DFT results

Calculations on the band of the rock of CH3 bonded to C (the 4th highest in wavenumber of 5 such; one mode per cell) at the reacting site after the step O-SiMe3* + [AlMe2(OiPr)]2 → O-Al2Me3(OiPr)2* + SiMe4 (earlier: SiMe3(NMe2) binds at O-H and loses NMe2 as HNMe2) on hydroxylated α-cristobalite SiO2(101) (single silanols, 4.9 OH/nm²) (1.6 nm² cell) with DFT-PBEsol (remark: not checked against measurements; the product may have lower forms) yield an infrared intensity per cell for polarization perpendicular to the surface of 0.5 km/mol. With r²SCAN+rVV10, we obtain for the band of the wag of NH2 bonded to Si (2 modes per cell) at the reacting site before the step N-H* + Hf(NEtMe)4 → N-Hf(NEtMe)3* + HNEtMe on Si(100)-(2×1) with coadsorbed NH2 and H (one pair per dimer, all NH2 along one edge of the dimer row) (1.2 nm² cell) (remark: not checked against measurements) an infrared intensity per cell for polarization perpendicular to the surface of 100 km/mol. Calculations on the band of the C-C stretch of CH bonded to two C (mixed with the bend of CH bonded to two C; the 2nd highest in wavenumber of 3 such; one mode per cell) at the reacting site after the step N-H* + SiPh(OMe)3 → N-SiPh(OMe)2* + MeOH on (0001) surface of β-Si3N4 bearing 6.0 NH2 and 6.0 NH per square nanometer (1.5 nm² cell) with DFT-PBEsol (remark: not checked against measurements; the product may have lower forms) yield an infrared intensity per cell for polarization perpendicular to the surface of 0.8 km/mol.